Calculated properties

crystal & space group & theory & result \\
\hline
NaMg4As3 & R-3m & DFT (PBE) & calculated smallest valence-to-conduction band separation at the same k-point 0.81 eV \\
potassium nickel fluoride KNiF4 & Cmcm & r2SCAN+U & largest atomic magnetic moment 0.95 μ_B; magnetisation μ_0M 0.00 T; min(E_non-FM) − E_FM -43 meV per magnetic atom \\